Simulation summary

Task: estimate the r2SCAN meta-GGA result for NbCoIrAl [F-43m].
Answer: interband absorption onset energy 0.83 eV, opaque-surface solar absorptance α_sol 48 %, visible light transmittance of a 10 nm film 18 % and mean imaginary dielectric constant ε₂ due to interband transitions at wavelengths of 800 to 2500 nm 7.2

Q: What does r2SCAN meta-GGA give for Ca3Ag2Ga7 [R-3m]?
A: The shortest Ag–Ga distance is 2.69 Å, the distance between nearest gallium atoms is 2.69 Å, the shortest Ca–Ga distance is 3.19 Å and the shortest Ca–Ag distance is 3.21 Å.

Task: estimate the r2SCAN meta-GGA result for SrSn2F6 [C2/c].
Answer: valence-band separation E_v1 − E_v2 0.28 eV

Task: estimate the r2SCAN meta-GGA result for Ca2PtZn3Ge4 [P-4m2].
Answer: plasma frequency ω_p 4.80 eV, Fermi velocity v_F (rms) 6.97 ×10⁵ m/s, figure of merit ρ_0λ 16.2 ×10⁻¹⁶ Ω m², smallest intraband plasma frequency 3.53 eV, maximum Drude plasma frequency 5.32 eV and ρλ product along the best axis 13.9 ×10⁻¹⁶ Ω m²

Task: estimate the r2SCAN meta-GGA result for In2ZrF11 [Ibam].
Answer: hole effective mass along the c axis 9.4 m₀, hole mass along the a-axis 10 m₀ and m_h* (∥ b) 20 m₀

Q: What does r2SCAN+rVV10 shifted to the HSE06 gap give for RbLuZnTe2S [Cmcm]?
A: The index of refraction for a-polarized light (589 nm) is 2.98, the refractive index n_b at 589 nm is 2.63 and the refractive index along the c axis at 589 nm is 2.65.

Q: What does r2SCAN meta-GGA give for CePuIr2P2 [P-3m1]?
A: The shortest Ir–P distance is 2.37 Å, the shortest Pu–Ir distance is 2.99 Å and the shortest Ce–P distance is 3.01 Å.

Q: What does r2SCAN meta-GGA give for HfZrTi2N4 [P2/m]?
A: The ρλ product along the least favorable axis is 8.16 ×10⁻¹⁶ Ω m².

Task: estimate the r2SCAN meta-GGA result for Ba4Mg6F19 [I23].
Answer: imaginary dielectric function ε_2 (interband only) at 3 eV 0.14 and imaginary dielectric function ε_2 (interband only) at 5 eV 0.05

Q: What does r2SCAN meta-GGA give for Ra2PbCeO6 [R-3]?
A: The average volume per atom is 17.0 Å³ per atom.

Task: estimate the r2SCAN meta-GGA result for La3PdO6 [R-3].
Answer: calculated smallest direct gap 1.49 eV

Task: estimate the r2SCAN meta-GGA result for Mg4RhGe [C2/c].
Answer: spectral width of the indefinite-permittivity range 0.00 eV and mean imaginary dielectric constant ε₂ due to interband transitions at wavelengths of 800 to 2500 nm 30